Computed values

CoNiSi4 in R-3m, neutral Si_Ni defect, cell size N_atoms = 24
functional: LDA
density of states within about 0.4 eV of the Fermi level: 0.272 states/eV per atom

ordered Hf0.5Ti0.5Si2 in F222
functional: PBE
density of states within about 0.4 eV of the Fermi level: 0.349 states/eV per atom

FLaTe(1 0 0) in P4/nmm, 4.3 Å thick film
functional: HSE06
ionization potential: 5.89 eV

Al3CuRu in I4mm, Sn_Al defect (next to 2 Al, 4 Cu and 4 Ru), 1 out of 15
functional: PBE
lattice constant a: 3.202 Å
lattice constant c: 13.95 Å
mean distance from the doped site to its 10 nearest neighbours: 2.779 Å
change in volume per atom: 2.503 %

ordered Hf0.5Zr0.5O2(0 1 0) in Pmmn, 7.2 Å thick film
functional: PBE
mean distance to the nearest neighbour: 2.020 Å
distance between the film's outermost nuclei: 5.702 Å
shortest distance between two atoms: 1.993 Å

AsIn6P2Sb3 in Pmm2
functional: r²SCAN
density: 5.358 g/cm³
mean distance to the nearest neighbour: 2.665 Å
lattice constant a: 4.428 Å
lattice constant b: 13.30 Å
lattice constant c: 6.269 Å
mean distance from As to its 4 nearest neighbours: 2.682 Å

TiSiO4 in C2, F substituting for O (site 4 of 5), 12.5% F
functional: PBEsol
net spin moment of the cell: 1 μB
largest spin moment on one atom: 0.462 μB

Cs2AgTaS4 in Fddd
functional: PBE
remark: doubtful: it includes the strain energy of another functional's geometry
formation energy: -1.10 eV/atom

GeSb2Te4 (GST-124) in R3m, sheet, 2 monolayers
functional: LDA
remark: doubtful
work function: 5.46 eV

CHf2N in P2/m, S_N defect (site 1 of 2), 1 out of 6
functional: SCAN
density of states within about 0.4 eV of the Fermi level: 0.241 states/eV per atom

AuNaPb(1 1 0) in Fmmm, 9.8 Å thick film
functional: r2SCAN+rVV10+SOC
remark: doubtful: it includes the strain energy of another functional's geometry
surface energy: 0.58 J/m2

Sr2RuNbO6 in I4/m
functional: PBE
lattice constant a: 5.645 Å
lattice constant c: 8.046 Å

Al2AsGaP2(11-20) in P3m1, 5.9 Å thick film
functional: HSE06+D3(BJ)
calculated smallest direct gap: 1.150 eV

BrCs2I5Sn in I4mm, Sb_Sn defect, 1 out of 4
functional: PBEsol
substitution energy: 0.64 eV

Ta2NbSi6 in C222
functional: PBE
density of states within about 0.4 eV of the Fermi level: 0.315 states/eV per atom

Cu2Nb in Fd-3m, Pt_Cu defect, 1 out of 16
functional: PBE
density of states within about 0.4 eV of the Fermi level: 1.217 states/eV per atom

Bi3SbAsO4Cl in P1
functional: MACE-MPA-0 (machine-learned potential)
volume: 19.6 Å³/atom

AgLaO2(11-20) in R-3m, 3.8 Å thick film
functional: PBE+D3
ionization potential: 4.63 eV

heazlewoodite (trinickel disulphide), (10-11)-oriented surface, 12.0 Å thick film
functional: r²SCAN
remark: doubtful: it includes the strain energy of another functional's geometry
surface energy: 0.81 J/m2

A15 CoV3, Ni_Co defect, 1 out of 8
functional: PBE
density of states within about 0.4 eV of the Fermi level: 1.008 states/eV per atom

GaN3Sc2(1 0 0) in Cmc2_1, 10.7 Å thick film
functional: r²SCAN
mean distance to the nearest neighbour: 2.003 Å
distance between the film's outermost nuclei: 8.782 Å
shortest distance between two atoms: 1.952 Å

ordered Ga0.8Al0.2As(0 1 0) in Cm, 6.0 Å thick film
functional: r²SCAN
remark: doubtful: it includes the strain energy of another functional's geometry
surface energy: 0.79 J/m2

GeSiW(1 1 0) in I4mm, 6.9 Å thick film
functional: PET-OMat-S (machine-learned potential)
surface energy: 1.74 J/m2

CrMoCN in P3m1, (11-20) surface, 5.6 Å film
functional: PBE
remark: doubtful
mean distance to the nearest neighbour: 1.946 Å
distance between the film's outermost nuclei: 4.092 Å
shortest distance between two atoms: 1.853 Å